Calculated properties

PBEsol+SOC run on (1 0 0) Pt₂PdNi₆ surface (P4₂/mnm), 3.8 Å thin film finished: total magnetic moment per atom = 0.65 μB/atom
rVV10 run on TiCr₂Te₅S (Cm) finished: total magnetic moment per atom = 0.57 μB/atom
r2SCAN meta-GGA run on SrPbZnReO₆ (I-4) finished: total magnetic moment per atom = 0.10 μB/atom
DFT-LDA run on (11-20) Cr₂AlC surface (R3m), 8.4 Å thin film finished: total magnetic moment per atom = 0.40 μB/atom
r²SCAN+rVV10 run on Mn₂Pd₃ (I4/mmm) (remark: not the ground state) finished: total magnetic moment per atom = 1.86 μB/atom
DFT-LDA run on Sc₂Mn₂CSi₂ (I4/mmm) finished: total magnetic moment per atom = 0.58 μB/atom
WC run on Fe₆BGe₂ (P-62m) finished: total magnetic moment per atom = 1.38 μB/atom
MGGAC run on CrAl (Pnma) (remark: doubtful) finished: total magnetic moment per atom = 0.00 μB/atom
DFT (PBEsol) run on (1 1 0) FePt₅ surface (P4/mmm), 7.7 Å thin film finished: total magnetic moment per atom = 0.64 μB/atom
AM05 run on Fe₆PtPdNi₂ (P4mm) finished: total magnetic moment per atom = 1.86 μB/atom
r2SCAN meta-GGA run on (1 1 0) VMn₂Co surface (Fm-3m), 8.0 Å thin film (remark: doubtful) finished: total magnetic moment per atom = 1.36 μB/atom
MS-B86bl run on Na3CrO4, (100) film, about 10 Å thick (on the ordered crystal's own axes), with Se for the outermost O finished: total magnetic moment per atom = 0.12 μB/atom